Simulation summary

Task: estimate the r2SCAN+rVV10 shifted to the HSE06 gap result for Rb3PdO2 (Pnnm).
Answer: refractive index n along [100] at λ = 589 nm 1.69, index of refraction for b-polarized light (589 nm) 2.00 and refractive index along the c axis at 589 nm 1.76

Q: What does r2SCAN shifted to the HSE06 gap give for LiPaNS (R-3m)?
A: The ordinary-ray index of refraction at a wavelength of 589 nm is 2.22 and the refractive index along the c axis at 589 nm is 2.26.

Task: estimate the r2SCAN shifted to the HSE06 gap result for RbPa(PO4)2 (P-3).
Answer: ordinary-ray index of refraction at a wavelength of 589 nm 1.65 and refractive index along the c axis at 589 nm 1.68

Task: estimate the r2SCAN shifted to the HSE06 gap + SOC result for AgBiZnF6 (P-31c).
Answer: ordinary-ray index of refraction at a wavelength of 589 nm 1.73 and refractive index along the c axis at 589 nm 1.66